{"formula": "C_O with added H near the a-Al2O3/a-In3GaZn2O8 interface", "case": "5.3 angstroms inside the In3GaZn2O8 (amorphous) from interface 1", "xc": "hybrid DFT (HSE06)", "remark": "one site in one model; its depth differs with its charge; this method missed its lab check", "isotropic C-13 hyperfine coupling of the atom with the most spin (charge state +4) [MHz]": 75.5}